Simulation summary

Q: What does PBEsol on rescaled r2SCAN geometries give for a free-standing 0.37 nm thick (101) film of CuAl2 [I4/mcm] (6 atomic layers, both faces Al-terminated and cut 0.34 Å above the next Cu layer, 300 K, current along [1-1-1]) (remark: not checked against measurements)?
A: The ballistic conductance per width is 4.26 G₀/nm, the ballistic conductance per cross-sectional area is 0.880 ×10¹⁵ S/m², the ratio to the bulk's ballistic conductance per area is 0.895 and the ratio to the bulk's conductivity (at the same constant relaxation time) is 0.470.

Q: What does RPBE on rescaled r2SCAN geometries give for a suspended (111)-oriented film, 0.61 nm in thickness, of CoSi2 [Fm-3m] (6 atomic planes, Si termination top and bottom, bulk-truncated d12(Si–Co) = 0.77 Å, 300 K, I ∥ [10-1]) (remark: not checked against measurements)?
A: The ballistic conductance per width is 8.28 G₀/nm, the ballistic conductance per cross-sectional area is 1.03 ×10¹⁵ S/m², the ratio to the bulk's ballistic conductance per area is 1.32 and the ratio to the bulk's conductivity (at the same constant relaxation time) is 1.06.

Q: What does RPBE on rescaled r2SCAN geometries give for a suspended (010)-oriented film, 3 nm in thickness, of NiSi [Pnma] (18 ML, T = 300 K, I ∥ [001]) (remark: not checked against measurements)?
A: The ballistic conductance per width (Fermi level shifted by -0.2 eV) is 15.1 G₀/nm, the ballistic conductance per width (Fermi level shifted by -0.1 eV) is 15.1 G₀/nm, the ballistic conductance per width (Fermi level shifted by +0.1 eV) is 16.0 G₀/nm and the ballistic conductance per width (Fermi level shifted by +0.2 eV) is 16.7 G₀/nm.

Q: What does PBEsol on rescaled r2SCAN geometries give for a suspended (110)-oriented film, 0.68 nm in thickness, of MoSi2 [I4/mmm] (3 layers of atoms, upper face decorated with ordered nitrogen adatoms (5.6 nm⁻²), J ∥ [1-1-1], T = 300 K) (remark: not checked against measurements)?
A: The ballistic conductance per width (Fermi level shifted by -0.2 eV) is 4.46 G₀/nm, the ballistic conductance per width (Fermi level shifted by -0.1 eV) is 4.68 G₀/nm, the ballistic conductance per width (Fermi level shifted by +0.1 eV) is 3.29 G₀/nm and the ballistic conductance per width (Fermi level shifted by +0.2 eV) is 2.79 G₀/nm.

Q: What does DFT (r2SCAN) give for a suspended (111)-oriented film, 0.89 nm in thickness, of Ir [Fm-3m] (4 ML, T = 300 K, I ∥ [1-21]) (remark: not checked against measurements)?
A: The ballistic conductance per width (Fermi level shifted by -0.2 eV) is 20.2 G₀/nm, the ballistic conductance per width (Fermi level shifted by -0.1 eV) is 19.6 G₀/nm, the ballistic conductance per width (Fermi level shifted by +0.1 eV) is 18.3 G₀/nm and the ballistic conductance per width (Fermi level shifted by +0.2 eV) is 18.5 G₀/nm.

Task: estimate the RPBE on rescaled r2SCAN geometries result for a suspended (100)-oriented film, 0.95 nm in thickness, of Rh [Fm-3m] (5 ML, T = 300 K, I ∥ [011]) (remark: not checked against measurements).
Answer: ballistic conductance per width 21.5 G₀/nm, ballistic conductance per cross-sectional area 1.73 ×10¹⁵ S/m², ratio to the bulk's ballistic conductance per area 0.766 and ratio to the bulk's conductivity (at the same constant relaxation time) 0.578

Task: estimate the PBEsol + non-self-consistent spin-orbit coupling on rescaled r2SCAN geometries result for a suspended (110)-oriented film, 0.22 nm in thickness, of Mo [Im-3m] (1 ML, T = 300 K, I ∥ [001]) (remark: not checked against measurements; the relaxation wasn't fully converged; functionals differ widely on its moments).
Answer: ballistic conductance per width (Fermi level shifted by -0.2 eV) 10.0 G₀/nm, ballistic conductance per width (Fermi level shifted by -0.1 eV) 10.5 G₀/nm, ballistic conductance per width (Fermi level shifted by +0.1 eV) 11.1 G₀/nm and ballistic conductance per width (Fermi level shifted by +0.2 eV) 10.8 G₀/nm

Q: What does DFT (r2SCAN) give for a suspended (10-10)-oriented film, 3.09 nm in thickness, of Os [P63/mmc] (26 atomic planes, top and bottom Os-terminated and truncated 0.79 Å above the next plane, [1-210] transport at 300 K) (remark: not checked against measurements; magnetic here, unlike the bulk, perhaps spuriously; functionals differ widely on its moments)?
A: The ballistic conductance per width is 45.4 G₀/nm, the ballistic conductance per cross-sectional area is 1.14 ×10¹⁵ S/m², the ratio to the bulk's ballistic conductance per area is 0.970, the ratio to the bulk's conductivity (at the same constant relaxation time) is 0.849 and the share of the ballistic conductance in the majority spin channel is 50 %.

Task: estimate the PBEsol on rescaled r2SCAN geometries result for a suspended (001)-oriented film, 0.57 nm in thickness, of TaP [I41md] (asymmetric slab of 4 atomic layers, Ta-terminated top surface, 300 K, transport along the higher-conductivity in-plane <100> direction) (remark: not checked against measurements; functionals differ widely on its moments).
Answer: ballistic conductance per width 5.42 G₀/nm, ballistic conductance per cross-sectional area 0.742 ×10¹⁵ S/m², ratio to the bulk's ballistic conductance per area 14.6, ratio to the bulk's conductivity (at the same constant relaxation time) 8.30 and share of the ballistic conductance in the majority spin channel 60 %

Task: estimate the PBEsol + non-self-consistent spin-orbit coupling on rescaled r2SCAN geometries result for a suspended (0001)-oriented film, 1.11 nm in thickness, of MoP [P-6m2] (7 atomic layers, Mo-terminated on both sides, ordered O adlayer of 5.5 atoms/nm² on the top surface, T = 300 K, transport along [1-100]) (remark: not checked against measurements).
Answer: ballistic conductance per width 8.03 G₀/nm, ballistic conductance per cross-sectional area 0.563 ×10¹⁵ S/m², ratio to the bulk's ballistic conductance per area 0.909, ratio to the bulk's conductivity (at the same constant relaxation time) 0.405 and ratio to the clean film's ballistic conductance (along the same crystal direction) 0.821

Task: estimate the PBEsol on rescaled r2SCAN geometries result for a suspended (111)-oriented film, 2.37 nm in thickness, of Ag [Fm-3m] (10 ML, T = 300 K, I ∥ [10-1]) (remark: not checked against measurements).
Answer: ballistic conductance per width (Fermi level shifted by -0.2 eV) 27.1 G₀/nm, ballistic conductance per width (Fermi level shifted by -0.1 eV) 27.4 G₀/nm, ballistic conductance per width (Fermi level shifted by +0.1 eV) 28.0 G₀/nm and ballistic conductance per width (Fermi level shifted by +0.2 eV) 28.4 G₀/nm

Q: What does RPBE on rescaled r2SCAN geometries give for a suspended (110)-oriented film, 5.06 nm in thickness, of Cu [Fm-3m] (40 ML, T = 300 K, I ∥ [1-10]) (remark: not checked against measurements)?
A: The ballistic conductance per width is 74.1 G₀/nm, the ballistic conductance per cross-sectional area is 1.11 ×10¹⁵ S/m², the ratio to the bulk's ballistic conductance per area is 0.989 and the ratio to the bulk's conductivity (at the same constant relaxation time) is 0.936.